Simulation summary

crystal; space group; method; result
FePd2PtNi4; Pmmm; r²SCAN; "D_calc 11.55 g/cm^3; average distance from each atom to its closest neighbor 2.547 Å; lattice constant a 3.588 Å; b-axis length 3.754 Å; cell parameter along the c axis 7.458 Å; mean bond length between the Pd site and its 12 nearest neighbours 2.610 Å"
orthorhombic IrSn; Cmcm; SCAN; calculated band gap E_g 0.0 eV
PdAl; P213; PET-OMAD-S (machine-learned potential); "longitudinal wave speed c_L in a polycrystal 5.545 km s⁻¹; v_t (polycrystal) 2.921 km s⁻¹; elastic-constant Debye temperature T_D 401.1 K"
hexagonal SiGe; P6̄m2; WC; "G_VRH 53.07 GPa; Hill Young's modulus E_H 130.1 GPa; elastic modulus C11 160.2 GPa; elastic modulus C12 46.18 GPa; elastic modulus C13 28.29 GPa"